GeSnO2 (space group No. 99) / HSE06@PBE / computed band gap: 1.40 eV
tungsten(IV) sulfide, two-dimensional crystal, under an in-plane biaxial strain of +2% / DFT-r2SCAN / computed band gap: 1.38 eV